the product complex of the gas-phase protolysis Ni(Me-amd)2 + HCOOH → Ni(Me-amd)(HCOO) + HMe-amd, singlet; HMe-amd: N,N'-dimethylacetamidine, Me-amd: N,N'-dimethylacetamidinate | r2SCAN-D4//ωB97X-D3(BJ) (remark: not checked against measurements) | enthalpy change from the free reactants at 298 K -126.4 kJ/mol
complex of Hf(SiCl3)F3 with SiCl3F resulting from gas-phase silyl group transfer between HfF4 and Si2Cl6, spin multiplicity 1 | r2SCAN-D4//ωB97X-D3(BJ) (remark: not checked against measurements) | enthalpy change from the free reactants at 298 K 37.8 kJ/mol
reactant-side complex (gas-phase protolysis, Ta(CH3O)2Cl3 + CH3OH → Ta(CH3O)3Cl2 + HCl), spin multiplicity 1 | ωB97M-V//ωB97X-D3(BJ) (remark: not checked against measurements) | enthalpy change from the free reactants at 298 K -89.6 kJ/mol
intermediate of the gas-phase abstraction Ta(CH3)3Cl2 + SiCl3 → Ta(CH3)3Cl + SiCl4, doublet, with both the old and the new bonds, off the path | ωB97M-V//ωB97X-D3(BJ) (remark: not checked against measurements; strong spin-orbit coupling is left out) | enthalpy change from the free reactants at 298 K -19.4 kJ/mol
pre-reaction complex of the gas-phase protolysis PtF6 + (CH3)3CNH2 → Pt((CH3)3CNH)F5 + HF, triplet multiplicity | r2SCAN-D4//ωB97X-D3(BJ) (remark: not checked against measurements; strong spin-orbit coupling is left out) | enthalpy change from the free reactants at 298 K -189.5 kJ/mol
post-reaction complex of the gas-phase protolysis WH(O)2Cl + H2 → WH2(O)2 + HCl, spin multiplicity 1 | PBE0-D3(BJ)//ωB97X-D3(BJ) (remark: not checked against measurements) | enthalpy change from the free reactants at 298 K 109.7 kJ/mol
pre-reaction complex of the gas-phase protolysis YCl3 + (CH3)2NNH2 → Y(CH3N(CH3)NH)Cl2 + HCl, spin multiplicity 1 | ωB97M-V//ωB97X-D3(BJ) (remark: not checked against measurements) | enthalpy change from the free reactants at 298 K -175.7 kJ/mol
reactant complex of the gas-phase reaction CoCp(CO) + Si(OOH)(OSiH3)3 → CoH(OOSi(OSiH3)3)Cp(CO), triplet; second reactant: a molecular model of a hydroperoxide; surface modeled: silica | PBE0-D3(BJ)//ωB97X-D3(BJ) (remark: not checked against measurements) | enthalpy change from the free reactants at 298 K -44.7 kJ/mol
pre-reaction complex of the gas-phase protolysis RhCl3 + HN(CH3)2 → Rh(N(CH3)2)Cl2 + HCl, spin multiplicity 1 | PBE0-D3(BJ)//ωB97X-D3(BJ) (remark: not checked against measurements; a ground state's spin is unsure) | enthalpy change from the free reactants at 298 K -181.8 kJ/mol
the reactant complex of the gas-phase abstraction Ir(EtCp)(CO)2 + CH3 → Ir(cyclo[C(CHCH3)CHCHCHCH])(CO)2 + CH4, doublet | r2SCAN-D4//ωB97X-D3(BJ) (remark: not checked against measurements) | enthalpy change from the free reactants at 298 K -4.0 kJ/mol
intermediate species in the vapor-phase oxidative addition Pt(CH3)2 + PH3 → PtH(CH3)2(PH2), spin singlet, original and newly formed bonds coexisting | ωB97M-V//ωB97X-D3(BJ) (remark: not checked against measurements; strong spin-orbit coupling is left out) | enthalpy change from the free reactants at 298 K -71.4 kJ/mol
association complex formed by HfH2F2 and AlH3 in the gas phase before they exchange ligands to yield HfH3F and AlH2F, spin multiplicity 1 | PBE0-D3(BJ)//ωB97X-D3(BJ) (remark: not checked against measurements) | enthalpy change from the free reactants at 298 K -161.8 kJ/mol
reactant complex of the gas-phase ligand exchange Hf(N(CH3)2)3Cp + Al(CH3)3 → Hf(N(CH3)2)2(CH3)Cp + Al(N(CH3)2)(CH3)2, spin multiplicity 1 | r2SCAN-D4//ωB97X-D3(BJ) (remark: not checked against measurements) | enthalpy change from the free reactants at 298 K -92.5 kJ/mol
intermediate minimum on the potential energy surface for the gas-phase ligand exchange W(CH3)6 + Zn(C2H5)2 → W(C2H5)(CH3)5 + Zn(C2H5)(CH3), spin singlet, original and newly formed bonds coexisting | PBE0-D3(BJ)//ωB97X-D3(BJ) (remark: not checked against measurements) | enthalpy change from the free reactants at 298 K -2.0 kJ/mol
association complex formed by Ta(CH3)2Br3 and Al(CH3)3 in the gas phase before they exchange ligands to yield Ta(CH3)3Br2 and Al(CH3)2Br, spin multiplicity 1 | ωB97M-V//ωB97X-D3(BJ) (remark: not checked against measurements) | enthalpy change from the free reactants at 298 K -31.1 kJ/mol
the reactant complex of the gas-phase protolysis Ga(C2H5)3 + CH3SH → Ga(C2H5)2(CH3S) + C2H6, singlet | PBE0-D3(BJ)//ωB97X-D3(BJ) (remark: not checked against measurements) | enthalpy change from the free reactants at 298 K -48.8 kJ/mol
product complex of the gas-phase reaction Ru(C2H5)Cp(CO)2 + SiH(OSiH3)3 → RuH(C2H5)(CO)2 + Si(OSiH3)3(cyclo[CHCHCHCHCH]), singlet; second reactant: a molecular model of a hydride; surface modeled: silica | PBE0-D3(BJ)//ωB97X-D3(BJ) (remark: not checked against measurements) | enthalpy change from the free reactants at 298 K 68.0 kJ/mol
reactant complex of the gas-phase protolysis WH2Cp2 + CH3CH2OH → WH(CH3CH2O)Cp2 + H2, spin multiplicity 1 | r2SCAN-D4//ωB97X-D3(BJ) (remark: not checked against measurements) | enthalpy change from the free reactants at 298 K -30.0 kJ/mol